DFT results

formula & system & method & remark & log10(θ) at adsorption-desorption equilibrium for the intact molecule, 250 °C, reactions ignored \\
\hline
a-Si3N4 surface bearing 4.3 NH2 groups and 4.3 NH groups per nm² & Mo(CO)6 adsorbed on a full inhibitor layer of butanoic acid (bound by nPrCOOH + NH2* → C4H7O2* + NH3; 4.3 per nm²), 1.16 nm² cell, gas at 10 Pa & transition-state theory on optB88-vdW//r²SCAN+rVV10 & not checked against measurements; one patch of a glass that a learned potential made; the slab has a lower form; with estimated vibrations & -6.9 \\